Computed values

## YMo2Fe5Co5 (space group P-1)
DFT-r2SCAN results
maximum local magnetic moment: 2.95 μB
net magnetization: 1.35 T
modulus of the electron spin polarization P(EF): 22 %
energy change from FM to the most stable non-FM ordering: 47 meV per magnetic atom

## Ag2CdGeTeS3 (space group Cm)
r2SCAN+rVV10 results
density: 5.31 g/cm³
energy relative to competing phases: 41 meV per atom
cohesive energy of the solid: 3.27 eV/atom

## ScCrO₃ (scandium chromium oxide) (space group R3c, #161)
DFT-r2SCAN results
density: 4.58 g/cm³
energy relative to competing phases: 39 meV per atom
cohesive energy of the solid: 6.32 eV/atom

## Ca-In compound CaIn₂ (space group P6₃/mmc, #194), (11-20) slab
r2SCAN+rVV10 results
surface energy per unit area: 1.0 J/m²

## Mg₇SiN₆ (space group Ibam, #72)
TASK results
calculated smallest vertical gap minus fundamental gap at the TASK level: 0.18 eV

## (XeF₂)₈(PF₅)(IF₅)₇ (1 0 3) (space group I4, #79)
r2SCAN+rVV10 results
remark: perhaps lowered by a distortion
surface energy per unit area: 0.1 J/m²

## Mg-Nb-Pt compound MgNbPt₂ (space group P4/mmm, #123)
DFT-r2SCAN results
volume per atom: 16 Å^3/atom

## Hg3ZnSe4 (space group I-42m), interstitial H
r2SCAN+rVV10 results
Eb of one added H atom: -1.03 eV
ΔV on adding one H atom: 21.4 Å³
Δμ_tot of the cell upon incorporation of a single H atom: 0.00 μB